Computed values

r2SCAN+DMFT at 600 K run on monoclinic MnSb2Se4 (space group C2/m, monoclinic), double counting: following, kelvin: 600 finished: magnetic ions' share of the states at the poorer edge of the gap by DMFT, taken as 0 if there is no gap or a wide band sets it = 1 %
r2SCAN+DMFT at 600 K run on cubic VSrO3 (space group Pm-3m, cubic), double counting: following, kelvin: 600 finished: magnetic ions' share of the states at the poorer edge of the gap by DMFT, taken as 0 if there is no gap or a wide band sets it = 0.00 %
PBEsol+DMFT at 600 K run on orthorhombic Fe4Bi2O9 (space group Pbam, orthorhombic), double counting: following, kelvin: 600 finished: magnetic ions' share of the states at the poorer edge of the gap by DMFT, taken as 0 if there is no gap or a wide band sets it = 6 %